First-principles data

Task: estimate the DFT (PBE) result for Co2PtPd (space group I4/mmm).
Answer: volume per atom 13.4 Å3/atom